DFT results

DFT (r2SCAN) run on CoAgAl2 [I-4m2], Mn substituting for Co, 1 in 9 finished: electronic density of states near the Fermi level (within about 0.4 eV) = 0.407 states/eV per atom, spin polarization P close to the Fermi level = -10.23 %, total spin moment per cell = 3.507 μB, largest on-site spin moment = 3.228 μB
DFT (LDA) run on ScTaRuIr [F-43m, No. 216], neutral Ru on the Sc site (Ru_Sc), simulation box of 32 atoms finished: electronic density of states near the Fermi level (within about 0.4 eV) = 0.717 states/eV per atom
hybrid DFT (HSE06) run on (010)-oriented Ca2RuSi2 surface [C2/m, No. 12], 6.4 Å thick finished: electronic density of states near the Fermi level (within about 0.2 eV) = 0.229 states/eV per atom
hybrid DFT (HSE06) run on ordered Na0.5Li0.5BeP [P-3m1, No. 164] finished: computed E_gap = 2.28 eV
PET-OMat-S (machine-learned potential) run on TaNb4VN6 [R3], neutral V-on-Ta antisite, 48-atom cell, from the pure elements finished: energy of formation = 0.44 eV
MACE-MPA-0 (machine-learned potential) run on NaZnCdInS4 [Cm] finished: arithmetic mean of the Voigt and Reuss shear moduli = 13.29 GPa, modulus of elasticity (Hill average) = 36.08 GPa, maximum phonon frequency at Γ (simulation cell) = 317.8 1/cm, excess enthalpy over a mechanical mixture of Cm NaCd2InS4 and Cm NaZn2InS4 = 3.531 meV/atom, ν_VRH = 0.357, longitudinal wave speed cL in a polycrystal = 4.037 km s⁻¹
PET-MAD-S 1.6 (machine-learned potential) run on TiNb2Si2 [P4/mbm, No. 127] finished: ΔEf = -0.80 eV per atom
DFT (r2SCAN) run on Na3Bi3ZrS8 [R-3m, No. 166] finished: CBM effective mass = 0.44 m_e